First-principles data

compound & space group & theory & density [g/cm³] & energy above competing phases [meV/atom] & cohesive energy [eV/atom] & observed \\
\hline
tetragonal Cu$_4$O$_3$ (copper oxide) & I4$_1$/amd, No. 141 & r²SCAN & 6.06 & 5 & 4.08 & density 6.04 g/cm³ (paramelaconite, tetragonal) \\
rhombohedral rubidium chlorate & R3m, No. 160 & GGA-PBE & 2.79 & 69 & 3.04 & density 3.19 g/cm³ (hexagonal) \\